Calculated properties

Within PBE, rhombohedral Al4P3As in R3m (strained +4.5% in shear between [1-100] and [0001]) is found to have a mean electron effective mass of 0.33 m_e.
Within PBE, cubic InAl3As4 in P-43m ([001] axis strained uniaxially by +1.5%) is found to have a mean electron effective mass of 0.08 m_e.
Within LDA, Pb2Nb2O7 pyrochlore (under biaxial strain of -2.4% in the (001) plane, other dimensions fixed) is found to have a mean electron effective mass of 0.88 m_e.
rhombohedral bismuth(III) oxide in R-3c was studied in r²SCAN, where its mean electron effective mass equals 0.71 m_e.
Within rev-vdW-DF2, trigonal Hf2Zr3S7Se3 in P3m1 (biaxially strained by +3% in the (0001) plane) is found to have a mean electron effective mass of 0.92 m_e.
orthorhombic Sr2SnZrO6 in Pmm2 was studied in PBEsol, where its mean electron effective mass equals 0.32 m_e.
rhombohedral PbHgTe2 in R3m (biaxially strained by +3.6% in the (0001) plane) was studied in PBE+D3(BJ) (remark: doubtful), where its mean electron effective mass equals 0.63 m_e.
monoclinic Ba3Al2TiO8 in Cm was studied in rSCAN (remark: doubtful), where its mean electron effective mass equals 4.02 m_e.